Simulation summary

tetragonal Ti3TaIn2 (P4/mmm)
functional: PET-MAD-S 1.6 (machine-learned potential)
elastic constant C44: 60.35 GPa
Poisson's ratio (Hill average): 0.365
longitudinal speed of sound in a polycrystal: 4.087 km/s
transverse speed of sound in a polycrystal: 1.882 km/s
elastic Debye temperature: 238.4 K

Sc2IrNi3 (R-3m)
functional: SevenNet-0 (machine-learned potential)
elastic constant C44: 30.51 GPa
Poisson's ratio (Hill average): 0.378
longitudinal speed of sound in a polycrystal: 4.657 km/s
transverse speed of sound in a polycrystal: 2.062 km/s
elastic Debye temperature: 284.3 K